First-principles data

We ran hybrid DFT (HSE06) on cubic NiAlGe (F4̄3m, No. 216) (at 16 GPa) and found that its volume is 13.2 Å³ per atom.
When tetragonal BaAuIn₂Ge (I4mm, No. 107) is calculated with OFR2, the volume is 25.3 Å³ per atom.